Calculations on the (211) surface of Th3Ni3Sn4 (space group I-43d) (no spin) with DFT (r2SCAN) yield a surface energy of 1.26 J/m2. Calculations on WMo<sub>2</sub>O<sub>6</sub> (space group P4<sub>2</sub>/mnm) with r2SCAN+U yield a net moment of 0.00 μB/atom. With hybrid DFT (HSE06), we obtain for Dy<sub>4</sub>Te<sub>3</sub>S<sub>4</sub> (space group C2/m) (remark: 4f levels left out) a calculated least direct gap of 2.10 eV and a calculated band gap with spin-orbit coupling of 2.01 eV. Calculations on Nb<sub>9</sub>O<sub>21</sub>(AsO<sub>4</sub>) (space group I-4) with r2SCAN+rVV10 yield a density of 4.63 g/cm³ and a cohesive energy of 6.64 eV/atom. Calculations on CrZr<sub>2</sub>O<sub>6</sub> (space group P-1) with r2SCAN+U yield a largest atomic moment of 1.85 μB, a magnetisation of 0.24 T and a lead of parallel spins over the best other order of 1 meV per magnetic atom. Calculations on Tl<sub>5</sub>Nb<sub>2</sub>S<sub>4</sub>Br<sub>9</sub> (space group Immm) with r2SCAN+rVV10 yield a calculated least direct gap of 1.87 eV. With DFT (r2SCAN), we obtain for LaAu7Al5 (space group Imm2) a bulk modulus of 111 GPa. Calculations on the (010) surface of Fe5Co (space group Cmmm) with RPBE yield an adsorption energy of COOH by RPBE of -0.91 eV, an adsorption energy of HCOO by RPBE of -1.28 eV and an adsorption energy of COOH less that of HCOO by RPBE of 0.368 eV. Calculations on GaNbO<sub>4</sub> (space group C2/m) with hybrid DFT (HSE06) yield an energy of formation of -2.44 eV/atom. With DFT (r2SCAN), we obtain for NbGe (space group Pnma) a bulk modulus of 169 GPa. With DFT (r2SCAN), we obtain for a lithium interstitial (Li<sub>i</sub>) in Ta<sub>4</sub>GaC<sub>3</sub> (space group P6<sub>3</sub>/mmc) a binding energy of one added Li atom of -1.26 eV, a voltage for one added Li atom of -1.26 V, a volume that one added Li atom takes up of 6.5 Å³ and a change of the cell's net moment with one Li atom added of 0.00 μB. With HSE06 with spin-orbit coupling where it matters, at 300 K, we obtain for Ag2MgGeTe4 (space group I-42m) a density-of-states mass of the holes in HSE06 of 0.36 mₑ. With band alignment in G0W0 (on r2SCAN's bands), we obtain for the (101) surface of olivine-type Er<sub>2</sub>ZnS<sub>4</sub> (remark: about 1.1 eV less on a face of like energy) a margin for making hydrogen at pH 7 by G0W0 of 1.10 eV and a limiting margin for splitting neutral water by G0W0 at the most stable face of 1.10 eV. With hybrid DFT (HSE06), we obtain for InGeSe<sub>3</sub> (space group R-3) a calculated least direct gap of 1.70 eV and a calculated band gap with spin-orbit coupling of 1.26 eV. With DFT (r2SCAN), we obtain for perovskite NdCu3Mn4O12 (remark: 4f moments left out; the magnetic order is undecided) a net moment of 0.50 μB/atom. Calculations on Zn2V2O7 (space group P-1) with hybrid DFT (HSE06) yield a calculated band gap of 3.67 eV.